{"compound": "BaMnAlIn2 intermetallic", "space_group": "#123", "method": "rMS-RPBEl", "volume [Å³/atom]": 25}
{"compound": "zinc lead tin telluride (ZnPb2SnTe4)", "space_group": "#10", "method": "MACE-MPA-0 (machine-learned potential)", "volume [Å³/atom]": 32}
{"compound": "FeCo3Pt", "space_group": "P21/m", "system": "at 8 GPa", "method": "PBEsol", "net magnetic moment [μB/atom]": 1.6}
{"compound": "niobium oxide (NbO2)", "space_group": "#42", "method": "PBEsol+DMFT", "calculated band gap [eV]": 0.0, "observed": "NbO2 (I41/a): band gap = 0.88 eV"}
{"compound": "InBN2", "space_group": "#156", "system": "in the unit cell of GaBN2", "method": "HSEsol", "calculated smallest direct gap [eV]": 2.757, "hole mass (harmonic mean over directions) [m_e]": 0.740}
{"compound": "Nb3GeO6", "space_group": "#182", "system": "-0.8% biaxial strain parallel to (0001)", "method": "r²SCAN", "strain normal to the (0001) plane [%]": 0.274}
{"compound": "K2SiAs2", "space_group": "Ibam", "method": "r²SCAN", "calculated band gap [eV]": 1.3}
{"compound": "CaH2Se2", "space_group": "#164", "method": "HSE06+BSE", "binding energy of the lowest direct exciton [eV]": 0.704, "refractive index at 589 nm with excitons": 2.190}
{"compound": "TiAlPt10P2", "space_group": "I4/mmm", "method": "LAK", "calculated band gap [eV]": 0.0}
{"compound": "ScHfIrCo", "space_group": "F-43m", "system": "-1% biaxial strain in the (110) plane", "method": "PBEsol", "density of states within about 0.2 eV of the Fermi level [states/eV per atom]": 0.640, "mean Fermi velocity [10⁵ m/s]": 3.693, "spin polarisation near the Fermi level [%]": 0.54, "largest spin moment on one atom [μB]": 0.829, "magnetocrystalline anisotropy (positive for an easy axis) [meV/atom]": -0.013, "magnetocrystalline anisotropy per volume (positive for an easy axis) [MJ/m³]": -0.132}
{"compound": "ordered Sn0.1Ge0.3Si0.6", "space_group": "#44", "method": "HSE06", "formation energy [eV/atom]": 0.1}
{"compound": "HfNb9 intermetallic", "space_group": "#123", "method": "PBEsol", "volume [Å³/atom]": 18}
{"compound": "MnNi3Se2S2", "space_group": "#35", "system": "in the unit cell of CoNi3Se2S2", "method": "PBEsol+DMFT", "largest lasting moment of a d shell in the paramagnet [μB]": 0.172, "largest instantaneous moment of a d shell [μB]": 2.026, "mass enhancement of the quasiparticles": 1.333}
{"compound": "LiTiRhSn intermetallic", "space_group": "#216", "system": "in the unit cell of LiZrRhSn", "method": "M06-SX", "calculated band gap [eV]": 1.6}
{"compound": "barium lead tantalum oxide (BaPb2Ta2O8)", "space_group": "#160", "method": "OFR2", "hole mass (harmonic mean over directions) [m_e]": 1.187}
{"compound": "HSbTe2", "space_group": "#12", "method": "r2SCAN+D3(BJ)", "onset of strong absorption (10 per μm) [eV]": 1.639, "reflectance at 589 nm [%]": 47.08, "refractive index at 589 nm": 4.630, "extinction coefficient at 589 nm": 1.816, "refractive index at 193 nm": 1.151, "extinction coefficient at 193 nm": 1.341}